At the r2SCAN molecular dynamics level, the recoil ejection of GeCl from the surface of Si0.5Ge0.5(100)-2×1 passivated with one chlorine atom per dimer atom (kick 25° from the outward normal at a random open azimuth to the group GeCl as a whole, which has 2 Ge-Ge and 1 Ge-Si bonds to the surface and whose Ge lies 2.05 Å below the highest atom, 1.22 nm² cell at 0 K, one trajectory after a recoil of 7.157 eV) shows an atomic-sphere magnetic moment of the GeCl group at t = 17.99 fs of 0.00 μ_B, an atomic-sphere magnetic moment of the GeCl group at t = 34.51 fs of 0.00 μ_B, an atomic-sphere magnetic moment of the GeCl group at t = 57.57 fs of 0.06 μ_B, an atomic-sphere magnetic moment of the GeCl group at t = 85.19 fs of 0.03 μ_B, an atomic-sphere magnetic moment of the GeCl group at t = 113.01 fs of 0.00 μ_B and an atomic-sphere magnetic moment of the GeCl group at t = 148.78 fs of 0.21 μ_B.